Calculated properties

Calculations on ZnPtO2 [P42/mmc] with r2SCAN yield a magnetic moment per atom of 0.00 μB/atom.
With r2SCAN, we obtain for MoGa2B [Cmcm] a magnetic moment per atom of 0.00 μB/atom.
Calculations on NbN2 [P4/mmm] with r2SCAN yield a magnetic moment per atom of 0.00 μB/atom.
With r²SCAN+U+rVV10, we obtain for V2MoO7 [P21/c] a magnetic moment per atom of 0.20 μB/atom.
With r²SCAN+rVV10, we obtain for BiGaO2(CO3) [Cmcm] a magnetic moment per atom of 0.00 μB/atom.
With r²SCAN+rVV10, we obtain for BAsO3 [R3] a magnetic moment per atom of 0.00 μB/atom.
With r2SCAN, we obtain for Sr4O2(SO4)S [C222] a magnetic moment per atom of 0.00 μB/atom.
Calculations on Cs2CdGe4 [F-43m] with r²SCANh yield a magnetic moment per atom of 0.00 μB/atom.
With r²SCAN+U, we obtain for Cu2HfO5 [P21] a magnetic moment per atom of 0.00 μB/atom.
Calculations on InNbO3 [Pbca] with r2SCAN yield a magnetic moment per atom of 0.00 μB/atom.
With r2SCAN, we obtain for BaTi5GaN2 [I4mm] (remark: the magnetic order is undecided) a magnetic moment per atom of 0.02 μB/atom.
Calculations on silicon pyrophosphate [C2/c] with r2SCAN yield a magnetic moment per atom of 0.00 μB/atom.
Calculations on ErRu3O9 [R-3m] with r2SCAN (remark: 4f moments left out) yield a magnetic moment per atom of 0.00 μB/atom.
Calculations on RaMn2N2 [I-4m2] with r2SCAN yield a magnetic moment per atom of 0.00 μB/atom.
Calculations on TiGe2N4 [R-3m] with r2SCAN yield a magnetic moment per atom of 0.00 μB/atom.
With r2SCAN, we obtain for Ta2Cr3C2 [I4/mmm] a magnetic moment per atom of 0.38 μB/atom.
With r2SCAN, we obtain for YZn4Ge2 [P4/nbm] a magnetic moment per atom of 0.00 μB/atom.
With r²SCAN+rVV10, we obtain for WSb2F [C2/m] a magnetic moment per atom of 0.01 μB/atom.
With r²SCAN+U, we obtain for copper arsenate [P-1] a magnetic moment per atom of 0.00 μB/atom.
Calculations on ZrRuB2 [Pnma] with r2SCAN yield a magnetic moment per atom of 0.00 μB/atom.
With r2SCAN, we obtain for Ru2Cu4Si [I4/mmm] a magnetic moment per atom of 0.00 μB/atom.
Calculations on RuN2 [Pnnm] with r2SCAN yield a magnetic moment per atom of 0.00 μB/atom.
Calculations on K16LiV8Mn7H48 [Fm-3m] with r²SCAN+rVV10 yield a magnetic moment per atom of 0.57 μB/atom.
With r2SCAN, we obtain for ZrSnSe3 [Pnma] a magnetic moment per atom of 0.00 μB/atom.
With r²SCAN+rVV10, we obtain for ScSiSe [P-3m1] a magnetic moment per atom of 0.00 μB/atom.
Calculations on Ca2MnV3O6 [C2/m] with r2SCAN (remark: the magnetic order is undecided) yield a magnetic moment per atom of 0.17 μB/atom.
Calculations on Y2Fe2CoIr [C2/m] with r2SCAN yield a magnetic moment per atom of 0.99 μB/atom.
Calculations on ordered In0.5Al0.5Bi [P4/nmm] with r²SCAN+rVV10 yield a magnetic moment per atom of 0.00 μB/atom.
Calculations on Ca2PtGeP4 [C2/c] with r2SCAN yield a magnetic moment per atom of 0.00 μB/atom.
With r²SCAN+U, we obtain for Zr2VO5 [Cc] a magnetic moment per atom of 0.00 μB/atom.
With r²SCAN+rVV10, we obtain for Mg2Sc2Te5 [Cm] a magnetic moment per atom of 0.00 μB/atom.
Calculations on MgFeCu2 [P-1] with r2SCAN (remark: the magnetic order is undecided) yield a magnetic moment per atom of 0.68 μB/atom.